Computed values

Ho3TaO7 [C2221]
functional: r²SCAN
G: 91 GPa
Young's modulus of elasticity: 229 GPa